First-principles data

Mo(111) with adsorbed CH3CH2CH2; rev-vdW-DF2; shortest C–Mo bond length between adsorbate and surface: 2.24 Å; r(C–C) within the adsorbate: 1.53 Å